An O atom (bonded to 1 In, 2 Ga and 1 Zn at 2.00 to 2.25 Å) in amorphous oxide with a metal composition of In:Ga:Zn = 1:4:1 (defect-free, quenched sample 2) was studied in r2SCAN (remark: such values missed their lab check; a learned potential made the glass), where its ¹⁷O quadrupole coupling C_Q (eQV_zz/h) equals -4.19 MHz and its quadrupolar asymmetry parameter η_Q equals 0.87.

the gas-phase reaction Te(tBu)2 + H2O → Te(tBu)(OH) + isobutane was studied in PBE0-D3(BJ), where its absolute value of the TS imaginary frequency equals 1522 cm-1, its d(O-H) of the breaking bond in the transition state equals 1.162 angstrom, its d(Te-C) of the breaking bond in the transition state equals 2.728 angstrom, its internuclear distance of the partially formed C-H bond in the activated complex equals 1.492 angstrom and its internuclear distance of the partially formed Te-O bond in the activated complex equals 2.236 angstrom.

the step in which adsorbed CHCHCHCHC and adsorbed O react to give adsorbed CCHCHCHC and adsorbed OH on Ir(211) was studied in harmonic transition-state theory on optB88-vdW//rev-vdW-DF2 (remark: the same calculation in rev-vdW-DF2 missed its lab check on barriers; the barrier may be far too high, as the path may not begin at the reactant's lowest pose), where its log10 of the forward rate coefficient in s⁻¹ per surface site at 200 °C, for unit coverages of the reactants equals -0.6, its log10 of the forward rate coefficient in s⁻¹ per surface site at 300 °C, for unit coverages of the reactants equals 1.8, its log10 of the forward rate coefficient in s⁻¹ per surface site at 400 °C, for unit coverages of the reactants equals 3.6 and its lg(k_rev/s⁻¹) at 300 °C, site-normalised, unit coverages equals 2.1.

gaseous NbI2 (name: niobium diiodide) was studied in ωB97M-V without VV10//ωB97X-D3(BJ) (remark: not checked against measurements), where its α_iso (static, electronic) equals 17.7 Å3.

The band of the antisymmetric Si-H stretch of SiH3 bonded to Si (one mode per cell) at the reacting site after the step Si2H6(g) → Si2H5* + H* (at two bonded surface atoms (bare Ge and bare Ge)) on otherwise hydrogen-covered germanium (110) face (1.4 nm² cell) was studied in PBEsol (remark: the product may have lower forms), where its average length of the bonds undergoing the stretching vibration equals 1.498 angstrom.

The band of the umbrella of CH3 bonded to O (mixed with the scissor of CH2 bonded to two C; 3 modes per cell) at the reacting site after the step O-H* + Si(nPr)(OMe)3 → O-Si(nPr)(OMe)2* + MeOH on a-SiO2 terminated by OH at an areal density of 4.1 nm⁻² (1.5 nm² cell) was studied in PBEsol (remark: not checked against measurements; one small patch, and a learned potential made the glass; the product may have lower forms), where its out-of-plane IR intensity per cell equals 4.1 km/mol.

Within r2SCAN + Kubo-Greenwood on PBEsol geometries, Ti randomly substituted for Ta in trigonal Ta2N in P-3m1 (12.1 per 100 lattice sites, or 18% of the Ta sites, atoms at rest, averaged over directions) (remark: not checked against measurements; the extrapolation to zero broadening is over 20% unsure) is found to have a residual resistivity ρ_0 of 10.0 μΩ·cm and a ρ_res/c (c = defect concentration) of 0.82 μΩ cm per % of sites.

Within ωB97M-V//ωB97X-D3(BJ), the gas-phase dissociative ionization e⁻ + Ti(NH2)2(NMe2)2 → Ti(NH2)2(NMe2) + NMe2⁺ + 2 e⁻ (remark: not checked against measurements; a ground state's spin is unsure; the ion is taken intact, though it has a lower isomer) is found to have a thermodynamic threshold energy at 0 K of 11.91 eV.